Cl loss from GaHFCl⁺ to give GaHF⁺ in the gas phase was studied in ωB97M-V//ωB97X-D3(BJ) (remark: not checked against measurements), where its energy of dissociation at 0 K equals 0.79 eV.
Within transition-state theory on rev-vdW-DF2//r2SCAN+rVV10, the reaction O-H* + Ru(acac)2(CO)2 → O-Ru(acac)(CO)2* + Hacac (Ru(acac)2(CO)2 = bis(acetylacetonato)dicarbonylruthenium) on Cu₂O(100) with bridging OH at an areal density of 5.6/nm², standing in for copper's native oxide (1.43 nm² supercell, gas pressure 10 Pa) (remark: this method missed its lab check on sticking probabilities; a higher saddle may lie on the way; an unconfirmed saddle; from a constrained structure, not a true saddle) is found to have an E_a(from adsorbed state, 250 °C) in the Arrhenius rate law of 1.21 eV, a log10 of the surface reaction rate constant relative to the adsorbed state, k in s⁻¹, T = 250 °C of -0.1, a lg(k_rev/s⁻¹), T = 250 °C of 4.0 and a log10 of the reaction probability per surface collision at 250 °C of -12.1.